compound & system & method & remark & result \\
\hline
(CH3)3CNH(ads) → (CH3)3CN(ads) + H(ads) on Si-terminated Mo5Si3(110) & - & harmonic transition-state theory on r2SCAN+rVV10//rev-vdW-DF2 & the same calculation in rev-vdW-DF2 missed its lab check on barriers & log10 k_fwd (s⁻¹) at 200 °C 1.2; log10 k_fwd (s⁻¹) at 300 °C 3.3; log10 k_fwd (s⁻¹) at 400 °C 4.8; log10 of the reverse rate constant in s⁻¹ at 300 °C, per site at unit coverages -0.7 \\
the reaction SiCl3CH3* → CH3* + SiCl3* on Cu(111) & - & harmonic transition-state theory on optB88-vdW//rev-vdW-DF2 & the same calculation in rev-vdW-DF2 missed its lab check on barriers; a lower path, on which other bonds change too, may exist; only an estimate, as no saddle converged; further bonds break past the saddle & log10 k_fwd (s⁻¹) at 200 °C -3.3; log10 k_fwd (s⁻¹) at 300 °C -0.3; log10 k_fwd (s⁻¹) at 400 °C 1.8; log10 of the reverse rate constant in s⁻¹ at 300 °C, per site at unit coverages 4.4; log10 of the reaction probability per gas-surface collision at 300 °C -12.0 \\
hydrogen loss from EtCp on Ni(111) (EtCp_ad → cyclo[C(CHCH3)CHCHCHCH]_ad + H_ad) & - & harmonic transition-state theory on rev-vdW-DF2 & this method missed its lab check on barriers & log10 k_fwd (s⁻¹) at 200 °C 10.4; log10 k_fwd (s⁻¹) at 300 °C 10.8; log10 k_fwd (s⁻¹) at 400 °C 11.1; log10 of the reverse rate constant in s⁻¹ at 300 °C, per site at unit coverages 7.6 \\
reaction Al(acac)(CH3)* → Al(acac)* + CH3* on Mo(321) & acac: acetylacetonate & harmonic transition-state theory on optB88-vdW//rev-vdW-DF2 & the same calculation in rev-vdW-DF2 missed its lab check on barriers & log10 k_fwd (s⁻¹) at 200 °C 9.8; log10 k_fwd (s⁻¹) at 300 °C 10.3; log10 k_fwd (s⁻¹) at 400 °C 10.6; log10 of the reverse rate constant in s⁻¹ at 300 °C, per site at unit coverages 5.4 \\
the reaction H2* → 2 H* on Mo/N-terminated β-Mo2N(001) & - & harmonic transition-state theory on rev-vdW-DF2 & this method missed its lab check on barriers & log10 k_fwd (s⁻¹) at 200 °C 12.2; log10 k_fwd (s⁻¹) at 300 °C 12.4; log10 k_fwd (s⁻¹) at 400 °C 12.6; log10 of the reverse rate constant in s⁻¹ at 300 °C, per site at unit coverages 7.8; log10 of the reaction probability per gas-surface collision at 300 °C 0.0 \\
the reaction star-C4* → CCC* + C* on Si-terminated tetragonal WSi2(112) & star-C4: three bare carbon atoms around a fourth & harmonic transition-state theory on rev-vdW-DF2 & this method missed its lab check on barriers; the surface itself rearranges & log10 k_fwd (s⁻¹) at 200 °C 5.5; log10 k_fwd (s⁻¹) at 300 °C 7.0; log10 k_fwd (s⁻¹) at 400 °C 8.0; log10 of the reverse rate constant in s⁻¹ at 300 °C, per site at unit coverages 2.9 \\
dissociation of adsorbed SiCl2SiCl3 into adsorbed SiCl3 and SiCl2 on Si-terminated C49 TiSi2(021) (lattice parameters a < c < b) & - & harmonic transition-state theory on r2SCAN+rVV10//rev-vdW-DF2 & the same calculation in rev-vdW-DF2 missed its lab check on barriers & log10 k_fwd (s⁻¹) at 200 °C 4.9; log10 k_fwd (s⁻¹) at 300 °C 6.2; log10 k_fwd (s⁻¹) at 400 °C 7.2; log10 of the reverse rate constant in s⁻¹ at 300 °C, per site at unit coverages -0.2 \\
the reaction cyclo[CH(SiCl3)CHCHCHCH]* → (Cp)* + SiCl3* on Si-terminated NbSi2(10-12) & - & harmonic transition-state theory on optB88-vdW//rev-vdW-DF2 & the same calculation in rev-vdW-DF2 missed its lab check on barriers & log10 k_fwd (s⁻¹) at 200 °C -2.0; log10 k_fwd (s⁻¹) at 300 °C 0.6; log10 k_fwd (s⁻¹) at 400 °C 2.5; log10 of the reverse rate constant in s⁻¹ at 300 °C, per site at unit coverages -2.8; log10 of the reaction probability per gas-surface collision at 300 °C -6.9 \\
reaction Al(hfac)* → Al* + hfac* on Ru(0001) & hfac: hexafluoroacetylacetonate & harmonic transition-state theory on rev-vdW-DF2 & this method missed its lab check on barriers & log10 k_fwd (s⁻¹) at 200 °C -1.2; log10 k_fwd (s⁻¹) at 300 °C 1.4; log10 k_fwd (s⁻¹) at 400 °C 3.2; log10 of the reverse rate constant in s⁻¹ at 300 °C, per site at unit coverages 10.1 \\
ring-opening step cyclo[C(CH2CH3)(O)CHCHCHCH]* -> CH3CH2C(O)CHCHCHCH* on the Rh(111) surface & - & harmonic transition-state theory on rev-vdW-DF2 & this method missed its lab check on barriers & log10 k_fwd (s⁻¹) at 200 °C 7.1; log10 k_fwd (s⁻¹) at 300 °C 8.2; log10 k_fwd (s⁻¹) at 400 °C 9.0; log10(k_−1/s⁻¹), reverse step, T = 300 °C 3.8 \\
reaction Al(EtCp)I* → Al(EtCp)* + I* on Al/Ir-terminated IrAl(110) & - & harmonic transition-state theory on r2SCAN+rVV10//rev-vdW-DF2 & the same calculation in rev-vdW-DF2 missed its lab check on barriers; the barrier may be far too high, as the path may not begin at the reactant's lowest pose; no saddle, as the path falls straight to the products & log10 k_fwd (s⁻¹) at 200 °C 6.7; log10 k_fwd (s⁻¹) at 300 °C 8.0; log10 k_fwd (s⁻¹) at 400 °C 9.0; log10 of the reverse rate constant in s⁻¹ at 300 °C, per site at unit coverages 5.8 \\
conversion of RhCl(PF3)2* + Al* to Rh(PF3)2* + AlCl* over RhAl(110) with a mixed Al–Rh termination & - & harmonic transition-state theory on optB88-vdW//rev-vdW-DF2 & the same calculation in rev-vdW-DF2 missed its lab check on barriers & log10 of the forward rate constant in s⁻¹ at 200 °C, per site at unit coverages 11.3; log10 of the forward rate constant in s⁻¹ at 300 °C, per site at unit coverages 11.5; log10 of the forward rate constant in s⁻¹ at 400 °C, per site at unit coverages 11.7; log10 of the reverse rate constant in s⁻¹ at 300 °C, per site at unit coverages -3.4 \\